First-principles data

Task: estimate the r²SCAN+SOC result for Ge incorporated on the Sn sublattice (site 2 of 3) in La₂PdCu₃Sn₄ (#21) (1 in 12).
Answer: density of states within about 0.4 eV of the Fermi level 0.417 states/eV per atom

Q: What does SOGGA11 give for MgPtPdAu (#47)?
A: The density of states within about 0.4 eV of the Fermi level is 0.608 states/eV per atom.

Task: estimate the HSE result for MgHgZnS₃ (010) (#44) (8.0 Å film).
Answer: surface energy 0.4 J/m2

Task: estimate the SCAN+rVV10 result for V substituting for Ag in α-AgGaO2 (R-3m) (1 in 7).
Answer: net spin moment of the cell 2.074 μB and largest spin moment on one atom 1.930 μB

Q: What does r²SCAN give for Ni substituting for Pd (4-fold site) in Sr2PtPd3Si4 (C222) (1 in 9)?
A: The substitution energy is 0.5 eV.

Task: estimate the r²SCAN+rVV10 result for V substituting for W in WMoNi2 (P4/mmm) (1 in 8).
Answer: density of states within about 0.4 eV of the Fermi level 0.907 states/eV per atom

Q: What does rev-vdW-DF2 give for I incorporated on the Se sublattice (site 6 of 7) in Hf₃Zr₂Se₇Te₃ (#156) (1 in 21)?
A: The density of states within about 0.4 eV of the Fermi level is 0.247 states/eV per atom.

Q: What does GGA-PBEsol give for Cd incorporated on the Ga sublattice in MgGaAlO₄ (#12) (1 in 6)?
A: The net spin moment of the cell is 1 μB and the largest spin moment on one atom is 0.222 μB.

Task: estimate the HSE result for the (100) surface of Au5Ag2 (C2/c) (12.8 Å film) (remark: doubtful: it includes the strain energy of another functional's geometry).
Answer: surface energy 1.0 J/m2

Task: estimate the r²SCAN+rVV10 result for a neutral Sn-on-Pd antisite (11-fold site) in Pd5SnSe (P4/mmm) (28-atom cell).
Answer: density of states within about 0.4 eV of the Fermi level 0.490 states/eV per atom

Q: What does r²SCAN give for the (001) surface of Sn4OF6 (P212121) (8.0 Å film)?
A: The electron affinity is 2.1 eV.

Q: What does HISS give for InGaAl₂N₄ (010) (#12) (7.5 Å film)?
A: The electron affinity is 4.1 eV.

Q: What does r²SCAN+D3(BJ) give for CuGaW₂O₈ (#15)?
A: The calculated widest gap near the Fermi level is 0.883 eV and the calculated gap between filled and empty levels is 0.883 eV.

Task: estimate the r²SCAN result for MnCo₄Ni₄ (100) (#139) (7.4 Å film).
Answer: work function 4.4 eV

Q: What does HSE12 give for Fe₂Pd₈Au (100) (#12) (13.2 Å film)?
A: The net magnetic moment is 0.9 μB/atom.

Task: estimate the HSE result for Ag incorporated on the Hf sublattice in cotunnite HfO₂ (#62) (1 in 8).
Answer: substitution energy 14.0 eV